Computed values

According to HSE06 hybrid DFT, orthorhombic S5SbSnSr2 (space group Cmc21) has a computed band gap of 0.00 eV.

According to r2SCAN meta-GGA, cubic AlLi2Pd (space group F-43m) has a shear modulus of 32.5 GPa, a Young's modulus of 85.0 GPa, a Poisson ratio of 0.31, a density of 4.38 g/cm³, a hydrostatic bulk modulus of 73.2 GPa and a universal anisotropy index of 1.8.

At the r2SCAN meta-GGA level, orthorhombic Hf2OZr (space group Pnna) shows an electrons per atom (filled shells, Hf 5d) of 2.8, a band centre from the Fermi level (filled shells, Hf 5d) of -1.89 eV, an electrons per atom (filled shells, Zr 4d) of 2.9, a band centre from the Fermi level (filled shells, Zr 4d) of -1.76 eV, an electrons per atom (filled shells, O 2p) of 4.8 and a band centre from the Fermi level (filled shells, O 2p) of -7.38 eV.

According to r²SCAN+U, triclinic MnNi3O12Y4 (space group P-1) has a magnetisation of 0.38 T.

According to r²SCAN+rVV10, monoclinic C12H20N2O2 (space group C2/c) has a net magnetic moment of 0.03 μB/atom.

According to r²SCAN+rVV10, orthorhombic CaLaSb4 (space group Cmmm) has a formation energy of -0.78 eV/atom.

At the r2SCAN meta-GGA level, monoclinic LaRuSn2 (space group P21/m) shows a permittivity at 633 nm (ε1) of 7.1 and a permittivity at 633 nm (ε2) of 16.

At the HSE06 hybrid DFT level, triclinic F12Rb6Rh (space group P-1) shows a computed band gap of 2.33 eV.